DFT results

Formula  Case  Functional  Remark  Average initial-state Ga 1s binding energy shift of the 20 atoms coordinated by 4 O, relative to the average over all Ga atoms [eV]  Average initial-state Ga 1s binding energy shift of the 4 atoms coordinated by 5 O, relative to the average over all Ga atoms [eV]
amorphous InGaZnO4  24 Ga atoms, defect-free, quenched sample 3  r2SCAN  not checked against measurements; a learned potential made the glass  0.01  -0.06